{"formula": "LaScSi", "sg": "I4/mmm, no. 139", "xc": "r²SCAN", "shear modulus [GPa]": 43, "Young's modulus [GPa]": 106}
{"formula": "SbTe", "sg": "P-3m1, no. 164", "case": "(0001)-oriented surface", "xc": "rev-vdW-DF2", "work function [eV]": 4.79}
{"formula": "Ge8Se7S", "sg": "P-1, no. 2", "xc": "r2SCAN+D4", "exfoliation energy [meV/Å²]": 26.7, "exfoliation energy without the dispersion term [meV/Å²]": 13.19}
{"formula": "Nb36Ga17SiC18", "sg": "P-6m2, no. 187", "xc": "r²SCAN", "density [g/cm³]": 7.64, "energy above competing phases [meV/atom]": 7, "cohesive energy [eV/atom]": 6.46, "states at Fermi level [per eV per atom]": 0.39}
{"formula": "PtHg7As16", "sg": "P-1", "xc": "HSE", "computed band gap [eV]": 0.00}
{"formula": "YGeTe3", "sg": "P21/m", "xc": "r2SCAN+rVV10", "formation energy [eV/atom]": -0.75}
{"formula": "HfTi2N2", "sg": "Immm, no. 71", "case": "(011)-oriented surface", "xc": "learned potential, on a structure that it relaxed and DFT didn't", "adsorption energy of CO by a learned potential, on a structure that it relaxed and DFT didn't [eV]": -2.26}
{"formula": "Eu11Zn6Sb12", "sg": "C2/m, no. 12", "xc": "r2SCAN+rVV10", "remark": "the magnetic order is undecided", "largest atomic moment [μB]": 6.87, "magnetisation [T]": 1.09, "size of the spin polarisation at Fermi level [%]": 78, "lead of parallel spins over the best other order [meV per magnetic atom]": 4}
{"formula": "HgP", "sg": "R-3m", "xc": "HSE", "computed least direct gap [eV]": 0.96, "computed band gap with spin-orbit coupling [eV]": 0.22}
{"formula": "Pr3HoO6", "sg": "R-3, no. 148", "case": "Ca atom occupying a Pr lattice site", "xc": "r2SCAN, against HSE06's band edges", "remark": "4f levels left out", "defect's deepest level, from the nearer band edge [eV]": 0.87, "defect's acceptor level, above the valence-band top [eV]": 0.87}
{"formula": "CdTe (cadmium telluride)", "sg": "P6222, no. 180", "xc": "r2SCAN+rVV10", "magnetic moment [μB/atom]": 0.00}
{"formula": "Ge2AsTe6", "sg": "C2/c, no. 15", "xc": "r2SCAN+rVV10", "magnetic moment [μB/atom]": 0.00}
{"formula": "Bi2MgSnO6", "sg": "R3, no. 146", "xc": "r²SCAN", "density [g/cm³]": 8.17, "energy above competing phases [meV/atom]": 31, "cohesive energy [eV/atom]": 4.44}
{"formula": "K3TaTe2Se2", "sg": "Pnma, no. 62", "xc": "r2SCAN+rVV10", "volume [Å³/atom]": 35.5}
{"formula": "Nd6InSi2", "sg": "Immm, no. 71", "xc": "r²SCAN", "density [g/cm³]": 6.49, "energy above competing phases [meV/atom]": -3, "states at Fermi level [per eV per atom]": 0.69}
{"formula": "Mg2CdTeSe2", "sg": "P63mc, no. 186", "case": "(20-21)-oriented surface", "xc": "r2SCAN+rVV10", "remark": "perhaps lowered by a distortion", "surface energy [J/m2]": 0.52}